{"formula": "NbMo3", "sg": "P42/mmc", "xc": "DFT-r2SCAN", "phonon-induced electrical resistivity parallel to the basal plane at room temperature [μΩ cm]": 34.58, "phonon-limited resistivity along the c axis at room temperature [μΩ cm]": 35.47, "mean free path of electrons at room temperature [nm]": 3.842}
{"formula": "Zn₂Ca₂SiGe", "sg": "P6̄m2, #187", "xc": "DFT-PBEsol", "remark": "doubtful", "phonon-induced electrical resistivity parallel to the basal plane at room temperature [μΩ cm]": 59.55, "phonon-limited resistivity along the c axis at room temperature [μΩ cm]": 171.5, "electron-phonon coupling constant λ": 0.222, "mean free path of electrons at room temperature [nm]": 16.90}
{"formula": "SnGaMg₂", "sg": "I4/mmm, #139", "case": "in the Mg₂AlSn lattice", "xc": "DFT-r2SCAN", "phonon-induced electrical resistivity parallel to the basal plane at room temperature [μΩ cm]": 7.962, "phonon-limited resistivity along the c axis at room temperature [μΩ cm]": 12.63, "electron-phonon coupling constant λ": 0.722, "mean free path of electrons at room temperature [nm]": 9.215}
{"formula": "TaHf₂N₂", "sg": "R3̄m, #166", "xc": "DFT-r2SCAN", "phonon-induced electrical resistivity parallel to the basal plane at room temperature [μΩ cm]": 70.50, "phonon-limited resistivity along the c axis at room temperature [μΩ cm]": 24.66, "electron-phonon coupling constant λ": 1.013, "mean free path of electrons at room temperature [nm]": 3.063}
{"formula": "In₂NAs", "sg": "R3m, #160", "xc": "DFT-PBEsol", "remark": "doubtful", "phonon-induced electrical resistivity parallel to the basal plane at room temperature [μΩ cm]": 56.35, "phonon-limited resistivity along the c axis at room temperature [μΩ cm]": 113.5, "electron-phonon coupling constant λ": 0.297, "mean free path of electrons at room temperature [nm]": 8.449}
{"formula": "Ga₃AgLa₂", "sg": "P3m1, #156", "xc": "DFT-PBEsol", "remark": "doubtful", "phonon-induced electrical resistivity parallel to the basal plane at room temperature [μΩ cm]": 63.45, "phonon-limited resistivity along the c axis at room temperature [μΩ cm]": 201.4, "electron-phonon coupling constant λ": 0.202, "mean free path of electrons at room temperature [nm]": 9.535}
{"formula": "Al₂Hf₃ZrC₂", "sg": "P3m1, #156", "case": "in the ZrNb₃Al₂C₂ lattice", "xc": "DFT-r2SCAN", "phonon-induced electrical resistivity parallel to the basal plane at room temperature [μΩ cm]": 12.29, "phonon-limited resistivity along the c axis at room temperature [μΩ cm]": 40.46, "electron-phonon coupling constant λ": 0.254, "mean free path of electrons at room temperature [nm]": 10.17}
{"formula": "Rh₂Cu", "sg": "P3̄m1, #164", "case": "in the IrRh₂ lattice", "xc": "DFT-PBEsol", "phonon-induced electrical resistivity parallel to the basal plane at room temperature [μΩ cm]": 8.137, "phonon-limited resistivity along the c axis at room temperature [μΩ cm]": 8.547, "electron-phonon coupling constant λ": 0.288, "mean free path of electrons at room temperature [nm]": 7.797}
{"formula": "Al₃CoTa₂", "sg": "R3̄m, #166", "case": "external pressure of 10 GPa", "xc": "DFT-PBEsol", "phonon-induced electrical resistivity parallel to the basal plane at room temperature [μΩ cm]": 32.65, "phonon-limited resistivity along the c axis at room temperature [μΩ cm]": 26.50, "electron-phonon coupling constant λ": 0.345, "mean free path of electrons at room temperature [nm]": 4.444}
{"formula": "Pd₂SrSiAs", "sg": "I4mm, #107", "xc": "DFT-r2SCAN", "phonon-induced electrical resistivity parallel to the basal plane at room temperature [μΩ cm]": 41.58, "phonon-limited resistivity along the c axis at room temperature [μΩ cm]": 15.71, "electron-phonon coupling constant λ": 0.501, "mean free path of electrons at room temperature [nm]": 5.689}
{"formula": "SrAgZnGa", "sg": "R3m", "xc": "DFT-r2SCAN", "phonon-induced electrical resistivity parallel to the basal plane at room temperature [μΩ cm]": 22.20, "phonon-limited resistivity along the c axis at room temperature [μΩ cm]": 97.14, "electron-phonon coupling constant λ": 0.627, "mean free path of electrons at room temperature [nm]": 5.491}
{"formula": "ZnAu₂InBa", "sg": "I4̄m2, #119", "xc": "DFT-r2SCAN", "phonon-induced electrical resistivity parallel to the basal plane at room temperature [μΩ cm]": 23.01, "phonon-limited resistivity along the c axis at room temperature [μΩ cm]": 50.68, "electron-phonon coupling constant λ": 0.599, "mean free path of electrons at room temperature [nm]": 5.606}
{"formula": "WV", "sg": "R3̄m, #166", "case": "periodic 4/4 multilayer", "xc": "DFT-PBEsol", "phonon-induced electrical resistivity parallel to the basal plane at room temperature [μΩ cm]": 9.232, "phonon-limited resistivity along the c axis at room temperature [μΩ cm]": 8.629, "electron-phonon coupling constant λ": 0.389, "mean free path of electrons at room temperature [nm]": 7.909}
{"formula": "MoTa₃", "sg": "P4/nmm, #129", "xc": "DFT-r2SCAN", "phonon-induced electrical resistivity parallel to the basal plane at room temperature [μΩ cm]": 14.09, "phonon-limited resistivity along the c axis at room temperature [μΩ cm]": 24.54, "electron-phonon coupling constant λ": 0.824, "mean free path of electrons at room temperature [nm]": 4.471}
{"formula": "Ga₂Cu₂ZrLa", "sg": "P6̄m2, #187", "xc": "DFT-r2SCAN", "phonon-induced electrical resistivity parallel to the basal plane at room temperature [μΩ cm]": 133.0, "phonon-limited resistivity along the c axis at room temperature [μΩ cm]": 476.7, "electron-phonon coupling constant λ": 1.432, "mean free path of electrons at room temperature [nm]": 2.035}
{"formula": "CuPt₂", "sg": "P6₃/mmc, #194", "xc": "DFT-r2SCAN", "phonon-induced electrical resistivity parallel to the basal plane at room temperature [μΩ cm]": 5.845, "phonon-limited resistivity along the c axis at room temperature [μΩ cm]": 9.919, "electron-phonon coupling constant λ": 0.300, "mean free path of electrons at room temperature [nm]": 9.895}